Computed values

Q: What does PBE give for HfO8Ti2Zr (P2)?
A: The E_mix (ref. ZrTiO4 and HfTiO4, both P2/c) is 0.395 meV per atom.